Calculated properties

r2SCAN+rVV10 run on single F atom on free-standing graphene, divacancy with 4 rim C → N substitutions (remark: not checked against measurements; roughly relaxed, and needn't be a minimum or a saddle) finished: energy relative to the free atom (held at the neck of the widest channel) = 1.12 eV
RPBE on r2SCAN+rVV10 geometries run on one Ti atom on a perfect, vacancy-free 1H-MoSe2 ML sheet (freestanding) (remark: the same calculation in r2SCAN+rVV10 missed its lab check; the saddle is unconfirmed; the highest hop lies on one face, not in the crossing) finished: energy relative to the free atom (at the transition state for passing through) = -1.31 eV